Calculated properties

At the ωB97M-V/C-PCM//B3LYP-D4 with no outer waters level, C$_{3}$H$_{4}$N$_{2}$ binding to [Ru(H$_{2}$O)$_{6}$]³⁺ in water (giving [Ru(C$_{3}$H$_{4}$N$_{2}$)(H$_{2}$O)$_{5}$]³⁺ + H$_{2}$O) (ligand, in any protonation state: pyrazole) (remark: the same calculation in ωB97M-V/SMD missed its lab check) shows a base-10 logarithm of the binding constant K at 25 °C of 12.1. According to r2SCAN-D4/SMD//B3LYP-D4 with no outer waters, the aqueous equilibrium [In(H2O)6]³⁺ + C4H2O4²⁻ ⇌ [In(C4H3O4)(OH)(H2O)4]⁺ + H2O (ligand, in any protonation state: maleate) (remark: the same calculation in ωB97M-V/SMD missed its lab check; the method's mean absolute error on like measurements is 8.8 log units) has a base-10 logarithm of the binding constant K at 25 °C of 18.3. At the ωB97M-V/SMD//B3LYP-D4 with no outer waters level, the solution equilibrium [Ru(H$_{2}$O)$_{6}$]^3+ + C$_{5}$H$_{8}$NO$_{2}$^- <=> [Ru(C$_{5}$H$_{8}$NO$_{2}$)(H$_{2}$O)$_{4}$]^2+ + 2 H$_{2}$O with water as the solvent (ligand, in any protonation state: L-prolinate) (remark: this method missed its lab check; the method's mean absolute error on like measurements is 8.1 log units) shows a base-10 logarithm of the binding constant K at 25 °C of 29.2 and a ΔG° of reaction at 25 °C of -166.6 kJ mol⁻¹. At the PBE0-D3(BJ)/SMD//B3LYP-D4 with 12 explicit outer waters level, the ligand-exchange equilibrium [Sn(H$_{2}$O)$_{5}$]²⁺ + C$_{2}$H$_{7}$NO ⇌ [Sn(C$_{2}$H$_{8}$NO)(OH)(H$_{2}$O)$_{2}$]²⁺ + 2 H$_{2}$O in water (ligand, in any protonation state: ethanolamine) (remark: the same calculation in ωB97M-V/SMD missed its lab check; the method's mean absolute error on like measurements is 2.2 log units) shows a base-10 logarithm of the binding constant K at 25 °C of 5.9. According to r2SCAN-D4/SMD//B3LYP-D4 with 12 explicit outer waters, the aqueous equilibrium [Co(H2O)6]²⁺ + C3H6NO2⁻ ⇌ [Co(C3H6NO2)(H2O)4]⁺ + 2 H2O (ligand, in any protonation state: L-alaninate) (remark: the same calculation in ωB97M-V/SMD missed its lab check; the method's mean absolute error on like measurements is 1.9 log units) has a base-10 logarithm of the binding constant K at 25 °C of 7.9. According to LC-ωPBE-D3(BJ)/SMD//B3LYP-D4 with no outer waters, the reaction of [Pt(H$_{2}$O)$_{4}$]²⁺ with C$_{2}$H$_{4}$NO$_{2}$⁻ in water to give [Pt(C$_{2}$H$_{4}$NO$_{2}$)(H$_{2}$O)$_{2}$]⁺ and 2 H$_{2}$O (ligand, in any protonation state: glycinate) (remark: the same calculation in ωB97M-V/SMD missed its lab check; the method's mean absolute error on like measurements is 8.8 log units) has a base-10 logarithm of the binding constant K at 25 °C of 32.1. At the r2SCAN-D4/SMD//B3LYP-D4 with no outer waters level, [Y(H$_{2}$O)$_{8}$]³⁺(aq) + H$_{2}$PO$_{4}$⁻(aq) ⇌ [Y(H$_{2}$PO$_{4}$)(H$_{2}$O)$_{7}$]²⁺(aq) + H$_{2}$O (ligand, in any protonation state: phosphate) (remark: the same calculation in ωB97M-V/SMD missed its lab check; the method's mean absolute error on like measurements is 8.8 log units) shows a base-10 logarithm of the binding constant K at 25 °C of 6.2. At the LC-ωPBE-D3(BJ)/SMD//B3LYP-D4 with no outer waters level, the reaction of [CoF(H$_{2}$O)$_{5}$]⁺ with F⁻ in water to give dissolved [CoF$_{2}$(H$_{2}$O)$_{4}$] and H$_{2}$O (remark: the same calculation in ωB97M-V/SMD missed its lab check; the method's mean absolute error on like measurements is 8.8 log units) shows a base-10 logarithm of the binding constant K at 25 °C of 9.5. At the ωB97M-V/SMD//B3LYP-D4 with no outer waters level, the aqueous equilibrium [Fe(H2O)6]³⁺ + SO3²⁻ ⇌ [Fe(SO3)(H2O)5]⁺ + H2O (ligand, in any protonation state: sulfite) (remark: this method missed its lab check; the method's mean absolute error on like measurements is 8.1 log units) shows a base-10 logarithm of the binding constant K at 25 °C of 28.9 and a ΔG° of reaction at 25 °C of -165.0 kJ mol⁻¹. According to ωB97M-V/SMD//B3LYP-D4 with 12 explicit outer waters plus a DLPNO-CCSD(T) correction found without them, NH$_{3}$ binding to [Bi(NH$_{3}$)(H$_{2}$O)$_{7}$]³⁺ in water (giving [Bi(NH$_{3}$)$_{2}$(H$_{2}$O)$_{6}$]³⁺ + H$_{2}$O) (remark: the same calculation in ωB97M-V/SMD missed its lab check; the method's mean absolute error on like measurements is 2.3 log units) has a base-10 logarithm of the binding constant K at 25 °C of 2.7. According to ωB97M-V/SMD//B3LYP-D4 with no outer waters, the aqueous equilibrium [Ga(H2O)6]³⁺ + C3H5NO2S²⁻ ⇌ [Ga(C3H5NO2S)(H2O)3]⁺ + 3 H2O (ligand, in any protonation state: L-cysteinate) (remark: this method missed its lab check; the method's mean absolute error on like measurements is 8.1 log units) has a base-10 logarithm of the binding constant K at 25 °C of 41.2 and a ΔG° of reaction at 25 °C of -235.2 kJ mol⁻¹. According to r2SCAN-D4/SMD//B3LYP-D4 with no outer waters, the formation of [Zn(H$_{2}$PO$_{4}$)(H$_{2}$O)$_{5}$]⁺ from [Zn(H$_{2}$O)$_{6}$]²⁺ and H$_{2}$PO$_{4}$⁻ with release of H$_{2}$O in aqueous solution (ligand, in any protonation state: phosphate) (remark: the same calculation in ωB97M-V/SMD missed its lab check; the method's mean absolute error on like measurements is 8.8 log units) has a base-10 logarithm of the binding constant K at 25 °C of 5.6. At the r2SCAN-D4/SMD//B3LYP-D4 with 12 explicit outer waters level, the aqueous equilibrium [Ga(H2O)6]³⁺ + C3H6NO3⁻ ⇌ [Ga(C3H6NO3)(H2O)4]²⁺ + 2 H2O (ligand, in any protonation state: L-serinate) (remark: the same calculation in ωB97M-V/SMD missed its lab check; the method's mean absolute error on like measurements is 1.9 log units) shows a base-10 logarithm of the binding constant K at 25 °C of 9.5. At the r2SCAN-D4/SMD//B3LYP-D4 with 12 explicit outer waters level, the aqueous equilibrium [Ni(H2O)6]²⁺ + C6H4NO2⁻ ⇌ [Ni(C6H4NO2)(H2O)4]⁺ + 2 H2O (ligand, in any protonation state: picolinate) (remark: the same calculation in ωB97M-V/SMD missed its lab check; the method's mean absolute error on like measurements is 1.9 log units) shows a base-10 logarithm of the binding constant K at 25 °C of 10.1. According to PBE0-D3(BJ)/SMD//B3LYP-D4 with 12 explicit outer waters, the conversion of [Ag(H$_{2}$O)$_{4}$]⁺ plus C$_{3}$H$_{4}$N$_{2}$ to [Ag(C$_{3}$H$_{4}$N$_{2}$)(H$_{2}$O)$_{2}$]⁺ plus 2 H$_{2}$O in aqueous medium (ligand, in any protonation state: pyrazole) (remark: the same calculation in ωB97M-V/SMD missed its lab check; the method's mean absolute error on like measurements is 2.2 log units) has a base-10 logarithm of the binding constant K at 25 °C of 3.8. According to ωB97M-V/C-PCM//B3LYP-D4 with no outer waters, the formation of [GeF$_{6}$]²⁻ from [GeF$_{5}$(H$_{2}$O)]⁻ and F⁻ with loss of H$_{2}$O in aqueous solution (remark: the same calculation in ωB97M-V/SMD missed its lab check) has a base-10 logarithm of the binding constant K at 25 °C of 16.5. At the PBE0-D3(BJ)/SMD//B3LYP-D4 with 12 explicit outer waters level, the displacement of 2 H$_{2}$O from aqueous [Co(C$_{2}$O$_{4}$)(H$_{2}$O)$_{4}$] by C$_{2}$O$_{4}$²⁻ to form [Co(C$_{2}$O$_{4}$)$_{2}$(H$_{2}$O)$_{2}$]²⁻ (ligand, in any protonation state: oxalate) (remark: the same calculation in ωB97M-V/SMD missed its lab check; the method's mean absolute error on like measurements is 2.2 log units) shows a base-10 logarithm of the binding constant K at 25 °C of 2.1. According to r2SCAN-D4/SMD//B3LYP-D4 with 12 explicit outer waters, NH$_{2}$OH binding to [Sn(H$_{2}$O)$_{5}$]²⁺ in water (giving [Sn(NH$_{2}$OH)(H$_{2}$O)$_{4}$]²⁺ + H$_{2}$O) (ligand, in any protonation state: hydroxylamine) (remark: the same calculation in ωB97M-V/SMD missed its lab check; the method's mean absolute error on like measurements is 1.9 log units) has a base-10 logarithm of the binding constant K at 25 °C of -1.4. At the ωB97M-V/C-PCM//B3LYP-D4 with no outer waters level, the ligand-exchange equilibrium [In(H$_{2}$O)$_{6}$]³⁺ + C$_{4}$H$_{4}$O$_{4}$²⁻ ⇄ [In(C$_{4}$H$_{5}$O$_{4}$)(OH)(H$_{2}$O)$_{4}$]⁺ + H$_{2}$O in aqueous medium (ligand, in any protonation state: succinate) (remark: the same calculation in ωB97M-V/SMD missed its lab check) shows a base-10 logarithm of the binding constant K at 25 °C of 36.3. According to ωB97M-V/SMD//B3LYP-D4 with no outer waters, the complex formation equilibrium [Fe(H$_{2}$O)$_{6}$]³⁺ + C$_{6}$H$_{4}$O$_{2}$²⁻ ⇄ [Fe(C$_{6}$H$_{4}$O$_{2}$)(H$_{2}$O)$_{4}$]⁺ + 2 H$_{2}$O in aqueous medium (ligand, in any protonation state: catecholate) (remark: this method missed its lab check; the method's mean absolute error on like measurements is 8.1 log units; a ligand is largely a radical, so the oxidation state is only formal) has a base-10 logarithm of the binding constant K at 25 °C of 52.9 and a ΔG° of reaction at 25 °C of -302.1 kJ mol⁻¹. According to r2SCAN-D4/SMD//B3LYP-D4 with no outer waters, the reaction of [Hg(H$_{2}$O)$_{6}$]²⁺ with C$_{3}$H$_{3}$N$_{2}$⁻ in water to give [Hg(C$_{3}$H$_{4}$N$_{2}$)(OH)(H$_{2}$O)]⁺ and 4 H$_{2}$O (ligand, in any protonation state: pyrazole) (remark: the same calculation in ωB97M-V/SMD missed its lab check; the method's mean absolute error on like measurements is 8.8 log units) has a base-10 logarithm of the binding constant K at 25 °C of 29.2. According to r2SCAN-D4/SMD//B3LYP-D4 with 12 explicit outer waters, the aqueous equilibrium [In(H2O)6]³⁺ + HPO4²⁻ ⇌ [In(HPO4)(H2O)5]⁺ + H2O (ligand, in any protonation state: phosphate) (remark: the same calculation in ωB97M-V/SMD missed its lab check; the method's mean absolute error on like measurements is 1.9 log units) has a base-10 logarithm of the binding constant K at 25 °C of 7.3. At the LC-ωPBE-D3(BJ)/SMD//B3LYP-D4 with no outer waters level, the aqueous equilibrium [Al(H2O)6]³⁺ + H3SiO4⁻ ⇌ [Al(H3SiO4)(H2O)5]²⁺ + H2O (ligand, in any protonation state: silicate) (remark: the same calculation in ωB97M-V/SMD missed its lab check; the method's mean absolute error on like measurements is 8.8 log units) shows a base-10 logarithm of the binding constant K at 25 °C of 20.1. At the PBE0-D3(BJ)/SMD//B3LYP-D4 with no outer waters level, the complexation reaction [Ga(H$_{2}$O)$_{6}$]³⁺ + C$_{2}$H$_{6}$O$_{2}$ = [Ga(C$_{2}$H$_{6}$O$_{2}$)(H$_{2}$O)$_{4}$]³⁺ + 2 H$_{2}$O in water (ligand, in any protonation state: ethylene glycol) (remark: the same calculation in ωB97M-V/SMD missed its lab check; the method's mean absolute error on like measurements is 8.8 log units) shows a base-10 logarithm of the binding constant K at 25 °C of -0.7.